First-principles data

ScPtSi2 (space group Pnma, #62)
functional: Eliashberg theory (on r2SCAN's linear response, with PBEsol's spin-orbit correction)
product of λ and the phonons' mean square energy in r2SCAN, with any correction for spin-orbit coupling: 314 meV²
logarithmic mean energy of the phonons that couple in r2SCAN, with any correction for spin-orbit coupling: 20.1 meV

CuVO3 (space group P-1, #2), temperature: 300
functional: Boltzmann equation in r2SCAN+U
mean width of the phonons, as a share of their frequency, at 300 K by the Boltzmann equation in r2SCAN+U: 8.83 %